DFT results

uncovered (110) face of molybdenum, surface Mo atom (bonded to 10 Mo, and to C of the adsorbate; level with the adsorbate-free surface's top heavy atom; one of 3 alike) beside the adsorbed product of the step AlMe3 → AlMe2* + Me*, surface coverage 0.89 nm⁻² | r²SCAN on r²SCAN+rVV10 geometries (remark: the product may have lower forms) | ground-state Bader charge of Mo 0.14 e | Bader charge of Mo with the core hole (hole charge included) -0.30 e | full span of initial-state Mo 3d5/2 XPS shifts within the set of like atoms (highest − lowest) 0.07 eV
RuO(hfac) adsorbed on Ru(0001), hfac: hexafluoroacetylacetonate | rev-vdW-DF2 | net adsorbate charge (Bader partitioning of the electron density) -1.63 e | change in work function due to adsorption of one adsorbate per 1.59 nm² 0.11 eV | maximum harmonic vibrational wavenumber of the adsorbate 2993 cm⁻¹
gas-phase reaction LaCp3(AsH3) → LaCp3 + AsH3 | a collision-limit estimate on ωB97M-V//PBE0-D3(BJ) (remark: not checked against measurements) | maximum possible log10 k∞ at 200 °C, k∞ in s⁻¹ 12.6
the gas-phase dissociation SF2Br⁻ → SF2 + Br⁻ | ωB97M-V//ωB97X-D3(BJ) (remark: not checked against measurements) | reaction energy for dissociation at 0 K 0.82 eV
the Σ3 (11-1)/(-1-15)[1-10] asymmetric tilt grain boundary in diamond-cubic C | hybrid DFT (HSE06) (remark: not checked against measurements; a lower structure may exist; the boundary was relaxed in a higher electronic state) | excess energy of the grain boundary per unit area 3.501 J/m2
Al atom dissolved interstitially in amorphous Sc$_2$O$_3$, charge state q = +3, lowest-energy site per supercell, averaged over supercells | DFT (r2SCAN) (remark: a learned potential made the glass) | q$_{Bader}$(Al) 2.56 e | total magnetization 0 Bohr magnetons
bulk Ge (Fd-3m) containing In_Ge defects at a site fraction of 1.85% (8.1×10²⁰ cm⁻³), neutral dopants in a periodic supercell, undoped r2SCAN lattice parameters, without SOC, CBM taken at L | HSE06 on r²SCAN geometries (remark: not checked against measurements) | ΔE$_{VBM}$ (doped minus undoped, host cores aligned) 0.208 eV | remaining spectral weight at the top of the valence band 89 % | percentage contribution of indium to the valence band maximum (VBM) 5.4 % | doping-induced conduction band edge shift (aligned at the host cores) 0.071 eV | unfolded spectral weight of the conduction band minimum 96 % | fraction of the conduction band edge state on indium 0.8 %
gas-phase reaction Fe(MeCp)2 → Fe(MeCp) + MeCp | a collision-limit estimate on PBE0-D3(BJ) (remark: not checked against measurements; a ground state's spin is unsure) | maximum possible log10 k∞ at 200 °C, k∞ in s⁻¹ -19.3 | maximum possible log10 k∞ at 300 °C, k∞ in s⁻¹ -12.0 | maximum possible log10 k∞ at 400 °C, k∞ in s⁻¹ -6.9
interstitial H in amorphous In-Ga-Zn oxide (In:Ga:Zn = 10:1:1), charge +1, as a hydroxyl whose O is bonded to Zn at 2.13 Å, In at 2.20 Å, In at 2.28 Å, with the next O 1.62 Å from H | DFT (r2SCAN) (remark: a learned potential made the glass; this method's wavenumbers just missed their lab check) | harmonic ν(O-H) 2950 cm⁻¹ | O-H bond length 1.003 Å | net Bader charge of H 0.61 e
otherwise H-saturated 4H-SiC(0001), reaction BH3(g) → BH2* + H* (dissociative adsorption) at two neighbouring top atoms (bare Si and bare Si), 0.98 nm² supercell | r²SCAN+rVV10 (remark: its electronic state is in doubt) | zero-point energy correction to the reaction energy from the separated reactants to the product 0.09 eV
a-In–Ga–Zn–O with cation ratio In:Ga:Zn = 2:2:1, Ga atom (bonded to 4 O; 3.56 Å from the defect) at interstitial H (charge -1; as H on metal; nearest metals In at 1.8 Å, In at 2.0 Å, Ga at 2.8 Å, In at 3.1 Å and Zn at 3.2 Å) | LAK on r²SCAN geometries (remark: such values missed their lab check; a learned potential made the glass; usually not the lowest form at this charge) | ⁷¹Ga QCC (C_Q) 28.6 MHz
paired Al_Hf and V_O at the 180° DW on (010) in o-HfO$_2$ (Pca2_1), Pbca-like DW, reversed tetragonal mode, in-register polar layers, q = +1, pair at nonpolar parent positions (0, 0, 0) and (0.25, -0.25, 0.25), O site (CN = 3), A$_{DW}$ = 53 Å² per pair | HSE06 on r²SCAN+rVV10 geometries (remark: not checked against measurements; uncorrected for its images' field, which can attract the wall) | defect–domain-wall binding energy (positive = attractive) -0.005 eV | unsigned energy difference of the defect between the two domains 0.001 eV
CNH2 adsorbed on Hf/N-terminated HfN(100) | rev-vdW-DF2 (remark: this method missed its lab check; the program warned about an electronic state) | energy of formation from CH$_4$(g), NH$_3$(g) and H$_2$(g) 2.34 eV
a-In–Ga–Zn–O with cation ratio In:Ga:Zn = 2:1:1, Ga atom (bonded to 5 O at 1.90 to 2.00 Å), quenched structure 6, no defects | LAK on r²SCAN geometries (remark: such values missed their lab check; a learned potential made the glass) | ⁷¹Ga QCC (C_Q) 17.0 MHz
diamond cubic Si (space group #227), substitutional gold atom (Au$_\text{Si}$), charge 0, spin 1/2, about C1 symmetry, nucleus: Si with 4 Si at 2.35 to 2.36 Å, 3.81 Å from the atom with the most spin | hybrid DFT (HSE06) (remark: not the lowest state that a search found; the ground state is unsure; the isotropic part lacks core polarization) | isotropic hyperfine constant a(²⁹Si) -20.1 MHz | axial spin-dipolar term b of the ²⁹Si A-tensor (A∥ = a$_{iso}$ + 2b) -4.61 MHz
amorphous InGaO_x (In/Ga = 2/1), O atom (bonded to 1 In and 2 Ga; 3.76 Å from the defect) at interstitial H (charge -1; as a hydroxyl; nearest metals Ga at 2.4 Å, In at 2.6 Å, In at 2.6 Å, Ga at 2.8 Å and In at 2.9 Å) | LAK on r²SCAN geometries (remark: such values missed their lab check; a learned potential made the glass; metals trap two of the electrons, and in HSE06 such forms are almost never as stable as charge +1) | ¹⁷O QCC (C_Q) 5.09 MHz